First-principles data

Zr2TiGa2 (P4/mbm), (100) surface, 3.5 Å film | DFT (r2SCAN) | density of states within about 0.2 eV of the Fermi energy 0.768 states/eV per atom | near-E_F spin polarization -1.17 % | maximum spin magnetic moment on a single atom 1.657 μ_B
Nb1 P1 Rh1 (Pnma) | RPA@r2SCAN | formation enthalpy -0.93 eV per atom